At the DFT (PBE) level, InAlAsP (Pmm2) (on the lattice of InGaAsP) shows an effective mass of electrons of 0.08 mₑ. At the vdW-DF level, YAlO3 (yttrium orthoaluminate) (R3m) shows an effective mass of electrons of 0.33 mₑ. According to DFT (PBE), YSc3Al2N6 (Pmm2) (remark: doubtful) has an effective mass of electrons of 0.32 mₑ. At the DFT (PBEsol) level, ordered CsCdCl1.5I1.5 (P-4m2) (remark: doubtful: the gap is so narrow that the bands may be inverted) shows an effective mass of electrons of 0.15 mₑ. According to DFT (PBEsol), Ta2O5 (tantala) (Pmmn) (uniaxial strain ∥ [010]: +1.5%) has an effective mass of electrons of 0.42 mₑ. According to WC, ordered In0.5Ga1.5O3 (R3) (+3% (0001) biaxial strain, out-of-plane dimension fixed) has an effective mass of electrons of 0.18 mₑ. According to DFT-LDA, KGeI3 (potassium germanium iodide) (R3m) (remark: doubtful: the gap is so narrow that the bands may be inverted) has an effective mass of electrons of 0.16 mₑ. According to GLLB-SC, ordered Sn0.5Ge0.5Se0.25Te0.75 (Cm) (uniaxial strain ∥ [001]: +0.75%) (remark: doubtful) has an effective mass of electrons of 0.20 mₑ. At the r2SCAN+D3(BJ) level, Ga4Se3S (Cm) (remark: doubtful) shows an effective mass of electrons of 0.39 mₑ. According to DFT (PBE), GaB2N2P (P3m1) (at the lattice parameters of AlB2N2P) has an effective mass of electrons of 0.43 mₑ. According to GFN1-xTB (tight binding), WMo2S4Se2 (P3m1) (uniaxial strain ∥ [1-100]: +0.75%) (remark: doubtful: it relaxed to a cell whose proportions differ from the given one's by over 8%) has an effective mass of electrons of 0.83 mₑ. According to DFT-LDA, KO3Br (R3m) (+3% shear strain between [0001] and [11-20]) has an effective mass of electrons of 0.52 mₑ. According to optB88-vdW, GeSi3C3Sn (C2) has an effective mass of electrons of 0.25 mₑ. At the DFT (PBE) level, Pb3WO5BrCl (Cmcm) (under biaxial strain of -2% in the (010) plane) (remark: doubtful) shows an effective mass of electrons of 1.56 mₑ. At the rSCAN level, AgGaAsCl (I212121) shows an effective mass of electrons of 0.13 mₑ. At the TPSS level, ordered AlAs0.4Sb0.6 (R3m) (at the lattice parameters of Ga5As2Sb3) shows an effective mass of electrons of 0.12 mₑ.